HSE06 predicts that Y on Hf's site next to Zr on Hf's site in HfO2 (space group Pca21) (charge 0, spin 1/2, about C1 symmetry, nucleus: Hf with 7 O at 2.03 to 2.25 Å, 2.25 Å from the atom with the most spin) (remark: the electron may be partly the host's own; the isotropic part lacks core polarization) has a principal ¹⁷⁷Hf hyperfine value (smallest in size) of -8.65 MHz, a principal ¹⁷⁷Hf hyperfine value (middle in size) of -9.28 MHz and a principal ¹⁷⁷Hf hyperfine value (largest in size) of -9.76 MHz.
HSE06 predicts that a silicon atom occupying a hafnium lattice site complexed with a magnesium atom occupying a hafnium lattice site (Si_Hf–Mg_Hf) in hafnium zirconium oxide (HfZrO₄) (space group Pc, No. 7) (polar orthorhombic phase, Hf and Zr in alternate (001) planes, charge -1, spin 1/2, about C1 symmetry, nucleus: Hf with 7 O at 2.08 to 2.22 Å, 3.51 Å from the atom with the most spin) (remark: this charge is never the stable one; the isotropic part lacks core polarization) has a principal ¹⁷⁷Hf hyperfine value (smallest in size) of -6.55 MHz, a principal ¹⁷⁷Hf hyperfine value (middle in size) of -6.97 MHz and a principal ¹⁷⁷Hf hyperfine value (largest in size) of -7.27 MHz.